{"formula": "BH3 adsorbed on Mo(110) precovered with 10.7 O per nm²", "case": "1.12 nm² cell", "xc": "rev-vdW-DF2", "remark": "the layer has a lower arrangement that the search missed", "shortest bond from adsorbate B to surface Mo [Å]": 2.30, "shortest bond from adsorbate H to surface Mo [Å]": 1.96, "longest B-H bond length within the adsorbate [Å]": 1.26}